{"compound": "one fluorine atom on suspended monolayer 1H-WSe₂ with a single top-side selenium vacancy", "system": "resting site of an atom coming from above", "method": "RPBE-D3(0) on r2SCAN+rVV10 geometries", "magnetic moment from the integrated net spin density [μB]": 1}